Simulation summary

We ran r²SCAN+D3(BJ)-ATM on intermetallic HfPd6Zn (space group P4/mmm, tetragonal) (+1.5% biaxial strain in the (001) plane) and found that its average DOS within approximately ±0.2 eV of the Fermi level is 0.701 states/eV per atom, its energy relative to the unstrained structure is 2.439 meV per atom and its mean in-plane stress σ_∥ (positive = tensile) is 1.851 GPa.
We ran AM05 on cobalt nitride (Co3N) (space group P6322, hexagonal) (-2.25% biaxial strain in the (11-20) plane, other dimensions held) and found that its average DOS within approximately ±0.2 eV of the Fermi level is 1.213 states/eV per atom, its spin polarization P close to the Fermi level is -34.71 % and its maximum atom-resolved spin moment is 0.739 μ_B.
We ran DFT (r2SCAN) on intermetallic MgIn2 (space group C2/c, monoclinic) (remark: doubtful) and found that its average DOS within approximately ±0.2 eV of the Fermi level is 0.412 states/eV per atom, its direction-averaged ω_p is 7.539 eV and its product of resistivity and electron mean free path, averaged over directions is 10.01 10⁻¹⁶ Ω m².
When cobalt tin silicide (Co2Sn2Si) (space group P-3m1, trigonal) is calculated with HISS, the average DOS within approximately ±0.2 eV of the Fermi level is 0.423 states/eV per atom, the C11 is 236.2 GPa, the C12 is 114.6 GPa, the C13 is 68.99 GPa, the C33 is 16.06 GPa and the C44 is -44.65 GPa.
When Hf2S (space group P63/mmc) (+1.5% biaxial strain in the (0001) plane, other dimensions held) is calculated with DFT (r2SCAN), the average DOS within approximately ±0.2 eV of the Fermi level is 0.400 states/eV per atom, the energy relative to the unstrained structure is 7.928 meV per atom and the mean in-plane stress σ_∥ (positive = tensile) is 4.309 GPa.
When intermetallic WCoCu (space group Imm2, orthorhombic) (on the lattice of WCoPt) is calculated with hybrid DFT (HSE06), the average DOS within approximately ±0.2 eV of the Fermi level is 0.495 states/eV per atom and the Fermi-surface average of v_F is 4.635 10⁵ m/s.
We ran DFT (LDA) on Na5Ga2 (space group R-3m) and found that its average DOS within approximately ±0.2 eV of the Fermi level is 0.459 states/eV per atom.
We ran DFT (PBEsol) on indium telluride (In2Te) (space group Cmcm, orthorhombic) (-1% biaxial strain in the (100) plane) and found that its average DOS within approximately ±0.2 eV of the Fermi level is 0.387 states/eV per atom, its energy relative to the unstrained structure is 1.106 meV per atom and its mean in-plane stress σ_∥ (positive = tensile) is -0.526 GPa.
When MoTiSiGe3 (space group C2, monoclinic) (-2.25% biaxial strain in the (010) plane, other dimensions held) is calculated with DFT (r2SCAN), the average DOS within approximately ±0.2 eV of the Fermi level is 0.339 states/eV per atom, the energy relative to the unstrained structure is 22.06 meV per atom and the mean in-plane stress σ_∥ (positive = tensile) is -11.27 GPa.
We ran BEEF-vdW on Nb4InSiC2 (space group P-6m2, hexagonal) (on the lattice of Nb4InGaC2) and found that its average DOS within approximately ±0.2 eV of the Fermi level is 0.489 states/eV per atom.
When vanadium tantalum carbide (VTaC2) (space group R-3m, rhombohedral) (on the lattice of HfTaC2) is calculated with rev-vdW-DF2, the average DOS within approximately ±0.2 eV of the Fermi level is 0.506 states/eV per atom and the Fermi-surface average of v_F is 4.043 10⁵ m/s.
When sodium magnesium titanium telluride (Na2MgTiTe4) (space group P2/m, monoclinic) is calculated with SCAN+rVV10, the average DOS within approximately ±0.2 eV of the Fermi level is 0.164 states/eV per atom.